Computed values

According to HSE, Si on C's site near the interface of nitrided SiO2 on the polar faces of 4H-SiC (3.1 Å into the 4H-SiC from interface 2, the C face, (000-1), of 4H-SiC against nitrided SiO2, at a site bonded to 4 Si) (remark: one site in one model) has a M_tot (spin) for charge state +3 of 1 μ_B, a nearest-neighbor distance of the Si atom, to C, charge state +3 of 1.814 Å, a Q(Si) from IAO analysis, charge state +3 of 0.74 e and a maximum Hirshfeld spin moment on a single atom (Si), charge state +3 of 0.17 μ_B.
At the HSE level, a V_O complex with 2 N replacing 2 neighboring O, near the a-HfO2/a-SiO2 interface (1.2 Å into the amorphous HfO2 from interface 1) (remark: one site in one model; involves a charge at which two N have bonded as N2 or its anion; the defect moves or rebonds away from this site) shows a M_tot (spin) for charge state +5 of 1 μ_B and a maximum Hirshfeld spin moment on a single atom (N), charge state +5 of 0.41 μ_B.